DFT results

self-trapped holes (a peroxide at charge +2) in amorphous In-Ga-Zn oxide (In:Ga:Zn = 2:1:3), on atoms within a few Å of an O site at the top of the valence band, originally bonded to Zn at 1.88 Å, Zn at 1.91 Å, Zn at 1.93 Å, Zn at 1.99 Å, Fermi level at the conduction band minimum, against the perfect film / DD-PBE0 (remark: a learned potential made the glass; not checked against measurements, and a related check on crystals missed; one site in one model) / energy of formation for charge state +2: 3.34 eV